Calculated properties

| crystal | system | functional | remark | result |
|---|---|---|---|---|
| bare Al(111) | ordered monolayer of the carboxylic acid C5H10O2 (R-COOH → RCOO* + ½ H2, R = butyl) | rev-vdW-DF2 | this kind of calculation missed its lab check | optimal packing density among 3.63, 4.15 and 4.84 (lowest energy per molecule) 3.63 molecules/nm² |
| Si(111), with one OH on each top Si atom | ordered monolayer of the aminosilane C8H21NSi (O-H* + R-SiMe2(NMe2) → O-SiMe2R* + HNMe2, R = butyl) | optB88-vdW on rev-vdW-DF2 geometries | this kind of calculation missed its lab check | optimal packing density among 2.23, 2.61 and 3.13 (lowest energy per molecule) 2.23 molecules/nm² |